DFT results

Q: What does DFT-HSE06 give for monoclinic CsV(C₂O₄)₂·6H₂O (C2/m, No. 12)?
A: The computed lowest direct bandgap is 3.80 eV.

Task: estimate the GW (G0W0 from r²SCAN) result for triclinic V₂BaO₂F₈ (P1̄, No. 2).
Answer: computed lowest direct bandgap 6.67 eV, QP weight at the VBM 0.76, CBM quasiparticle weight Z 0.76, computed SOC-corrected band gap 6.66 eV and computed E_g^dir (with SOC) 6.66 eV

Q: What does DFT-HSE06 give for tetragonal Mn₄CsAs₃ (P4/mmm, No. 123)?
A: The computed lowest direct bandgap is 1.21 eV.

Q: What does DFT-HSE06 give for monoclinic RhSe₃O₉ (Cc, No. 9)?
A: The computed lowest direct bandgap is 1.46 eV.

Q: What does DFT-HSE06 give for tetragonal NbCs₂I₂Cl₄ (I4/mmm, No. 139)?
A: The computed lowest direct bandgap is 1.37 eV.

Task: estimate the DFT-HSE06 result for CrV(PO4)2 (P1).
Answer: computed lowest direct bandgap 2.35 eV

Task: estimate the DFT-HSE06 result for monoclinic SnP₂O₆ (Cc, No. 9).
Answer: computed lowest direct bandgap 5.20 eV, computed SOC-corrected band gap 4.93 eV and computed E_g^dir (with SOC) 5.15 eV

Task: estimate the DFT-HSE06 result for monoclinic PuPb₃Na₂Se₆ (C2/m, No. 12).
Answer: computed lowest direct bandgap 1.00 eV